DFT results

crystal  space group  method  remark  formation energy [eV/atom]
Cu3W13  Amm2, orthorhombic  optB88-vdW  doubtful: it includes the strain energy of another functional's geometry  0.26
V2Au3Zn  P4/mmm, tetragonal  GGA-PBEsol  not the ground state; doubtful  -0.05
C14H14N4O4  P-1  rVV10  -  -0.28
TaNb2Mo3  P2/m, monoclinic  GGA-PBEsol  -  -0.09
IrRu8  I4/mmm, tetragonal  AM05  doubtful: it includes the strain energy of another functional's geometry  0.08
CsNa2AgO2  I4/mmm  RPA@r2SCAN  doubtful: it includes the strain energy of another functional's geometry  -1.12
NiPtAl2  P4/mmm, tetragonal  vdW-DF2  -  -0.74
Ba2PtNiSb2  P-6m2, hexagonal  WC  -  -0.76
Au4SrAs2  R-3m, rhombohedral  PET-MAD-S 1.6 (machine-learned potential)  -  -0.34
LiCo2Si  Fm-3m, cubic  WC  doubtful: it includes the strain energy of another functional's geometry  -0.43
CoGaO3  P63/mmc, hexagonal  SCAN  doubtful: it includes the strain energy of another functional's geometry  -1.67
Sc2Ni3Cu3  R32  TPSS  doubtful: it includes the strain energy of another functional's geometry  -0.26